First-principles data

| crystal | symmetry | case | functional | remark | result |
|---|---|---|---|---|---|
| ordered Mg0.5Zn0.5O | Pmc21, no. 26 | point defect Na_i, atomically ordered alloy, growth limit most favourable to defect formation, sodium chemical potential of -0.66 eV measured from the element | r2SCAN with HSE06 band edges | a lower state may be missing; the host itself is unstable; the chemical potentials are unsure; not checked against measurements | formation energy with Fermi level at valence band top (charge +1) -1.10 eV; formation energy with Fermi level in mid gap 0.83 eV |
| zincblende zinc telluride | - | point defect Rh_Zn, optimal growth conditions for doping, Rh at -0.35 eV and Zn at -0.52 eV on a chemical-potential scale where the pure elements are 0 | r2SCAN+rVV10 with HSE06 band edges | the defect may not keep this charge in a larger cell; not checked against measurements | formation energy with Fermi level at valence band top (charge -3) 8.20 eV |
| rhombohedral lanthanum aluminum oxide | - | point defect N_O, optimal growth conditions for doping, N at -1.03 eV and O at -4.43 eV on a chemical-potential scale where the pure elements are 0 | r2SCAN with HSE06 band edges | not checked against measurements | formation energy with Fermi level at valence band top (charge +3) -1.39 eV; formation energy with Fermi level at valence band top (charge +2) -0.25 eV; formation energy with Fermi level at valence band top (charge +1) 0.79 eV; formation energy with Fermi level at valence band top (charge 0) 2.19 eV; formation energy with Fermi level at valence band top (charge -1) 4.24 eV; formation energy with Fermi level in mid gap 1.58 eV |
| PZT 50/50 | R3m, no. 160 | point defect Bi_Ti, optimal growth conditions for doping, Bi at -1.58 eV and Ti at -8.05 eV on a chemical-potential scale where the pure elements are 0 | r2SCAN with HSE06 band edges | not checked against measurements | formation energy with Fermi level at valence band top (charge -1) 3.14 eV; formation energy with Fermi level in mid gap 1.20 eV |
| ordered Mg0.5Zn0.5Se | P-4m2, no. 115 | point defect I_Se, ordered alloy, at the chemical-potential limit that minimizes the defect formation energy, μ_I = -1.19 eV and μ_Se = -1.66 eV referenced to the elements | r2SCAN+rVV10 with HSE06 band edges | not converged with the cell's size; not checked against measurements | formation energy with Fermi level at valence band top (charge +1) -1.22 eV; formation energy with Fermi level at valence band top (charge -1) 4.97 eV; formation energy with Fermi level in mid gap 0.25 eV |
| ordered AlSb0.75As0.25 | P-43m, no. 215 | point defect Zr_Al, ordered alloy, at the chemical-potential limit that minimizes the defect formation energy, μ_Zr = -1.66 eV and μ_Al = -0.15 eV referenced to the elements | r2SCAN+rVV10 with HSE06 band edges | not checked against measurements | formation energy with Fermi level at valence band top (charge +1) 1.63 eV; formation energy with Fermi level at valence band top (charge -1) 4.30 eV; formation energy with Fermi level at valence band top (charge -2) 6.34 eV; formation energy with Fermi level in mid gap 2.34 eV |
| InAl3P4 | P-43m | interstitial Si, an ordered alloy, in the growth that favours it most, with chemical potentials relative to the elements of 0 eV for Si | r2SCAN with HSE06 band edges | a lower state may be missing; an unsure finite-size correction; not checked against measurements | formation energy with Fermi level at valence band top (charge +3) 0.99 eV |
| rutile (titania) | - | point defect Sc_Ti, atoms exchanged with reservoirs of the pure elements | HSE06 | a hybrid suits this metal reservoir poorly; not checked against measurements | formation energy with Fermi level at valence band top (charge +1) 0.91 eV |
| luzonite Ga0.75Al0.25As | - | point defect Ti_i, atomically ordered alloy, growth limit most favourable to defect formation, titanium chemical potential of -1.32 eV measured from the element | r2SCAN with HSE06 band edges | a lower state may be missing; not checked against measurements | formation energy with Fermi level at valence band top (charge +2) 1.40 eV; formation energy with Fermi level at valence band top (charge +1) 1.90 eV; formation energy with Fermi level in mid gap 2.73 eV |
| stibnite (antimony(III) sulfide) | - | point defect As_S, Wyckoff 4c, CN = 3 (Sb), d_avg = 2.72 Å, μi = μi(elemental phase) | HSE06 | an unsure finite-size correction; not checked against measurements | formation energy with Fermi level at valence band top (charge +5) -1.98 eV |
| YAl3N4 | Cm, no. 8 | point defect Er_Y, ordered alloy phase, chemical potential of erbium set to 0 eV and of yttrium to 0 eV, measured from their elemental values | r2SCAN with HSE06 band edges + a polaron self-interaction correction | the guest's 4f shell is frozen; not checked against measurements | formation energy with Fermi level at valence band top (charge +1) -0.68 eV |
| ordered In0.5Al0.5P | P-4m2, no. 115 | point defect Fe_In, optimal growth conditions for doping, Fe at -0.14 eV and In at 0 eV on a chemical-potential scale where the pure elements are 0 | r2SCAN with HSE06 band edges | not checked against measurements | formation energy with Fermi level at valence band top (charge 0) 1.45 eV; formation energy with Fermi level at valence band top (charge -1) 2.57 eV; formation energy with Fermi level at valence band top (charge -2) 4.87 eV; formation energy with Fermi level in mid gap 1.44 eV |
| dysprosium(III) oxide | Ia-3, no. 206 | point defect B_i, μ_B − μ_B(elemental) = 0 eV | r2SCAN with HSE06 band edges | a lower state may be missing; the guest's 4f shell is frozen; not checked against measurements | formation energy with Fermi level at valence band top (charge +1) -0.96 eV; formation energy with Fermi level at valence band top (charge -2) 13.35 eV; formation energy with Fermi level at valence band top (charge -3) 18.87 eV |
| wurtzite beryllia | - | point defect Sc_Be, atoms exchanged with reservoirs of the pure elements | HSE06 | an unsure finite-size correction; a hybrid suits this metal reservoir poorly; not checked against measurements | formation energy with Fermi level at valence band top (charge -5) 48.91 eV |
| α-tellurium dioxide | P41212, no. 92 | point defect Sr_Te, optimal growth conditions for doping, Sr at -6.32 eV and Te at -0.61 eV on a chemical-potential scale where the pure elements are 0 | r2SCAN with HSE06 band edges | not converged with the cell's size; not checked against measurements | formation energy with Fermi level at valence band top (charge 0) 2.71 eV; formation energy with Fermi level at valence band top (charge -2) 5.32 eV; formation energy with Fermi level in mid gap 1.15 eV |
| BiSbTe3 | P2/m, no. 10 | point defect O_Te, ordered alloy, 2n site with mixed 1 Sb / 2 Bi coordination, mean neighbour distance 3.04 Å, growth regime giving the lowest formation energy, O and Te chemical potentials of -2.2 and 0 eV referenced to the elemental phases | r2SCAN+rVV10 with HSE06 band edges | an unsure finite-size correction; a lower state may be missing; the defect may not keep this charge in a larger cell; not checked against measurements | formation energy with Fermi level at valence band top (charge -2) 2.79 eV |